Task: estimate the r²SCAN result for N2 O7 Si1 (space group P63/m).
Answer: density of states within about 0.4 eV of the Fermi energy 0.546 states/eV per atom

Q: What does GGA-PBEsol give for Ta1 V4 Zr1 (space group Cm)?
A: The density of states within about 0.4 eV of the Fermi energy is 1.470 states/eV per atom.

Task: estimate the MS-PBEl result for Ca1 Cd1 Cu4 O6 (space group Pmm2) (+1% (001) biaxial strain).
Answer: density of states within about 0.4 eV of the Fermi energy 0.286 states/eV per atom

Q: What does MS1 give for Au4In3Sn3Sb2 (space group R3m)?
A: The density of states within about 0.4 eV of the Fermi energy is 0.415 states/eV per atom.

Q: What does LDA give for Hf1 Se10 W4 (space group P-3m1)?
A: The density of states within about 0.4 eV of the Fermi energy is 0.461 states/eV per atom.

Q: What does LDA give for S2 W1 (space group Pa-3)?
A: The density of states within about 0.4 eV of the Fermi energy is 1.010 states/eV per atom.

Task: estimate the vdW-DF result for Co2 Ni1 Ti3 (space group C2/c) (uniaxial strain ε = -2.25% along [001]).
Answer: density of states within about 0.4 eV of the Fermi energy 0.726 states/eV per atom

Task: estimate the BEEF-vdW result for Ta2W3CrN6 (space group C2/m).
Answer: density of states within about 0.4 eV of the Fermi energy 0.435 states/eV per atom

Task: estimate the HSEsol result for Nb15Co (space group Cmmm).
Answer: density of states within about 0.4 eV of the Fermi energy 0.960 states/eV per atom

Task: estimate the rSCAN result for C6 Si3 Ti2 V1 (space group P3m1) (under 4 GPa).
Answer: density of states within about 0.4 eV of the Fermi energy 0.274 states/eV per atom

Q: What does r²SCAN give for Fe2 Ge1 Mn1 Si1 (space group Pmma)?
A: The density of states within about 0.4 eV of the Fermi energy is 0.569 states/eV per atom, the spin polarisation of the electronic states near the Fermi level is -27.98 %, the maximum local spin moment is 3.271 μ_B and the total energy with respect to the P2/m-ordered phase is -2.339 meV atom⁻¹.

Task: estimate the HSE result for Ga1 Sb1 (space group Pa-3).
Answer: density of states within about 0.4 eV of the Fermi energy 0.078 states/eV per atom

Task: estimate the GGA-PBEsol result for Mo3 S8 V1 (space group P-6m2) (+1.5% (0001) biaxial strain).
Answer: density of states within about 0.4 eV of the Fermi energy 0.172 states/eV per atom, spin polarisation of the electronic states near the Fermi level -18.51 % and maximum local spin moment 0.625 μ_B

Task: estimate the HSE06+D3(BJ) result for C20H20F6O4PS12 (space group P-1) (under 3 GPa).
Answer: density of states within about 0.4 eV of the Fermi energy 0.051 states/eV per atom

Task: estimate the OFR2 result for Cd3 Se4 Sn1 (space group Fmmm).
Answer: density of states within about 0.4 eV of the Fermi energy 0.152 states/eV per atom

Task: estimate the GGA-PBEsol result for Al1 Cu4 (space group P213) ((110) in-plane biaxial strain of +2%, no out-of-plane cell relaxation) (remark: doubtful).
Answer: density of states within about 0.4 eV of the Fermi energy 0.312 states/eV per atom